{"formula": "Mg2Y3Lu", "sg": "C2", "xc": "r2SCAN+rVV10", "remark": "doubtful: it includes the strain energy of another functional's geometry", "energy of mixing from MgY2 and MgLu2 in the R32 structure [meV/atom]": -3.297}